At the PET-OMat-S (machine-learned potential) level, Sr2FeNiO6 (space group Fm-3m) shows a frequency of the lowest Γ-point optical mode (negative values denote imaginary frequencies) of 47.37 1/cm.

At the PET-MAD-S 1.6+D3(BJ) (machine-learned potential) level, In5P2Sb3 (space group R3m) (-2.25% biaxial strain in the (11-20) plane, other dimensions held) shows a strain-induced change in total energy of 12.33 meV/atom and an average of the two in-plane principal stresses (tension taken as positive) of -3.019 GPa.

According to DFT-LDA, SnTi2CdO6 (space group R3, rhombohedral) (sheared by +1.8% between the [0001] and [11-20] axes) has a calculated band gap Eg of 1.36 eV.

At the DFT (PBEsol) level, NiPtTe2 (space group R3m, rhombohedral) (-0.8% isotropic strain within the (0001) plane) shows a lattice strain Δd/d0 of the (0001) planes of 1.028 %.

At the PET-OMat-S (machine-learned potential) level, ordered Cd1.5Hg1.5P2 (space group P-42m, tetragonal) shows an atomic volume of 25.3 Å^3/atom.

According to DFT-LDA, MgMnS2 (space group P-4m2) has a total magnetic moment per atom of 0.00 Bohr magnetons per atom.

At the rev-vdW-DF2 level, ordered Sn0.25Ge0.75Te (space group Pm, monoclinic) shows an enthalpy of formation of -0.11 eV per atom.

According to PET-OMAD-S (machine-learned potential), CSi3 (space group Pmma) has an atomic volume of 15.1 Å^3/atom.